{"formula": "Ca₂CuAl₇", "sg": "Cmm2", "case": "Zn_Al defect (site 5 of 5), 1 out of 21", "xc": "r²SCAN", "density of states N(E) averaged over approximately EF ± 0.4 eV [states/eV per atom]": 0.237}
{"formula": "Mg₃Al₄", "sg": "C2/m", "case": "Zn_Al defect (next to 6 Al and 6 Mg), dopant: Zn, 3.12%", "xc": "GGA-PBEsol", "remark": "doubtful: the cells may differ in a second way, such as a distortion that only some of them made, so their differences needn't come from the stated change", "density of states N(E) averaged over approximately EF ± 0.4 eV [states/eV per atom]": 0.403}
{"formula": "Ba₃N", "sg": "P3̄1m", "case": "neutral V_N defect, 24-atom simulation cell", "xc": "DFT-LDA", "density of states N(E) averaged over approximately EF ± 0.4 eV [states/eV per atom]": 0.837}
{"formula": "La₂Al₂I", "sg": "P6₃/mmc", "case": "neutral La_Al defect, 30-atom simulation cell", "xc": "GGA-PBE", "density of states N(E) averaged over approximately EF ± 0.4 eV [states/eV per atom]": 0.482}
{"formula": "SrPd2Ge2", "sg": "Fmmm", "xc": "r²SCAN", "density of states N(E) averaged over approximately EF ± 0.4 eV [states/eV per atom]": 0.508}
{"formula": "CoNiSi4", "sg": "P4/mmm", "xc": "SCAN", "density of states N(E) averaged over approximately EF ± 0.4 eV [states/eV per atom]": 0.181}
{"formula": "PbSiGe₂", "sg": "R3m", "case": "neutral V_Ge defect (next to 3 Pb and 1 Si), 28-atom simulation cell", "xc": "revPBE", "density of states N(E) averaged over approximately EF ± 0.4 eV [states/eV per atom]": 0.245}
{"formula": "TaSi₂", "sg": "Fddd", "case": "neutral V_Ta defect, 36-atom simulation cell", "xc": "GGA-PBE", "density of states N(E) averaged over approximately EF ± 0.4 eV [states/eV per atom]": 0.313}
{"formula": "TiTaCN", "sg": "R3m", "case": "Bi substituting for Ti, 1 in 13", "xc": "r²SCAN", "density of states N(E) averaged over approximately EF ± 0.4 eV [states/eV per atom]": 0.314}
{"formula": "Heusler LiAg2In", "sg": "Fm-3m", "case": "Lu substituting for Ag, 1 in 16", "xc": "vdW-DF-C09", "density of states N(E) averaged over approximately EF ± 0.4 eV [states/eV per atom]": 0.337}
{"formula": "NbMoS2Se2", "sg": "P-6m2", "case": "neutral Mo vacancy, 24-atom cell", "xc": "PBE+D3(BJ)", "density of states N(E) averaged over approximately EF ± 0.4 eV [states/eV per atom]": 0.691}
{"formula": "Hf₃TiC₄", "sg": "Pmmm", "xc": "SCAN", "density of states N(E) averaged over approximately EF ± 0.4 eV [states/eV per atom]": 0.129}